Calculated properties

hybrid DFT (HSE06) run on D03 Ta3W(110) (space group Fm-3m), d_slab = 4.6 Å finished: calculated energy gap = 0.0 eV
hybrid DFT (HSE06) run on N3ScW(010) (space group P21/m), d_slab = 5.2 Å finished: calculated energy gap = 2.2 eV
HISS run on Nb2RuTa2 (space group I4/mmm) finished: calculated energy gap = 0.0 eV
DFT (PBEsol) run on YAuAgIn (space group F-43m), (110) surface, 9.7 Å film finished: calculated energy gap = 0.0 eV
DFT (r2SCAN) run on CrH6Sc2(111) (space group Fm-3m), d_slab = 11.2 Å finished: calculated energy gap = 0.9 eV
hybrid DFT (HSE06) run on MAX-phase GaNTi2(10-10), d_slab = 7.7 Å finished: calculated energy gap = 0.0 eV
DFT (PBEsol) run on Hf2Si2Ta, (100)-oriented film, ca. 14 Å thick, in the ordered crystal's own setting, outermost Hf sites occupied by Nb finished: calculated energy gap = 0.0 eV
N12 run on Ag3Pt2, (110)-oriented film, approx. thickness: 9 Å, orientation: {210} (parent cubic basis) finished: calculated energy gap = 0.0 eV
hybrid DFT (HSE06) run on AlIn2Ir2NiTi3, (010)-oriented film, ca. 13 Å thick, in the ordered crystal's own setting, outermost In sites occupied by Pb finished: calculated energy gap = 0.0 eV
r2SCAN+SOC run on HfNb2Ta2(11-20) (space group R-3m), d_slab = 11.7 Å finished: calculated energy gap = 0.0 eV
DFT (PBEsol) run on NbIr5Ga4 (space group P4/mmm), (110) surface, 6.2 Å film finished: calculated energy gap = 0.0 eV
DFT (r2SCAN) run on S6Sn2Ta (space group C2/m) finished: calculated energy gap = 0.0 eV
hybrid DFT (HSE06) run on NaCl-type gallium arsenide finished: calculated energy gap = 0.0 eV; vs measured: GaAs (phase not stated): band gap 1.4 eV (cesiated surface)
HSEsol+SOC run on Al8Ir2W(001) (space group Immm), d_slab = 11.0 Å finished: calculated energy gap = 0.0 eV
DD-RSH-CAM run on Ge2N2S (space group Cmc21) finished: calculated energy gap = 4.4 eV
DFT (PBEsol) run on Hg2Te3Zn(11-20) (space group P3m1), d_slab = 6.7 Å finished: calculated energy gap = 1.0 eV